Calculated properties

DFT (LDA) predicts that BTeF [R3m] (remark: without LO-TO splitting) has a highest zone-center phonon frequency of 1179 cm-1.

AM05 gives Ba9TeSe2 [C2/m] (remark: doubtful: it includes the strain energy of another functional's geometry) a formation energy of -0.87 eV/atom.

HSEsol gives ZrAuAl [P6_3/mmc] a bulk modulus of 145 GPa.

DFT-PBEsol gives Ba2Rh2Si3Ge3 [C2] a longitudinal speed of sound in a polycrystal of 4.895 km/s, a transverse speed of sound in a polycrystal of 2.693 km/s and an elastic Debye temperature of 330.8 K.

PET-OMAD-S+D3(BJ) (machine-learned potential) gives Ag2Hg2P2Se3S5 [P1] a bulk modulus of 45 GPa.

DFT (r2SCAN) gives HfSiO4 [I41/amd] a lowest optical phonon at the zone centre (negative if imaginary) of 144.5 cm⁻¹.

DFT (r2SCAN) gives NbMoN [P31m] a resistivity from phonons at 300 K (in the basal plane) of 83.95 μΩ cm, a resistivity from phonons at 300 K (along c) of 56.27 μΩ cm, an electron-phonon coupling constant λ of 0.766 and an electrons' mean free path at 300 K of 2.257 nm.

hybrid DFT (HSE06) gives A15 W (+1.5% biaxial strain in the (001) plane, other dimensions held) a lowest optical phonon at the zone centre (negative if imaginary) of 92.66 cm⁻¹.